Calculations on the reaction O-[C2H6ClSi]* + HfCl4 → O-HfCl3* + [C2H6ClSi]Cl at a full inhibitor layer of dichlorodimethylsilane (bound by SiMe2Cl2 + H* → SiC2H6Cl* + HCl; 3.3 per nm²) on amorphous HfO$_2$ with 6.7×10¹⁴ OH/cm² (A = 1.19 nm² per cell) with ωB97M-V//r2SCAN+rVV10 (remark: not checked against measurements; one patch of a glass that a learned potential made) yield a reaction energy from the separated reactants to the adsorbed products of -0.10 eV and a reaction energy between isolated reactants and isolated products of 0.58 eV.